DFT results

PBE+D3(BJ) gives ordered In₀.₅Ga₀.₅Sb₀.₅As₀.₅ (112̄0) in R3m (6.6 Å thick film) an ionization potential of 4.71 eV. GGA-PBE predicts that ordered Ga₀.₄Al₀.₆P₀.₆As₀.₄ (100) in Imm2 (7.9 Å thick film) has an ionization potential of 5.44 eV. GGA-PBE predicts that Sn₄CuAu₃ (100) in C2/m (11.0 Å thick film) has a work function of 4.50 eV. GGA-PBE predicts that NiCo₂Si₆ (112̄0) in P3̄m1 (5.7 Å thick film) has a D(E) averaged from about 0.2 eV below to about 0.2 eV above EF of 0.539 states/eV per atom.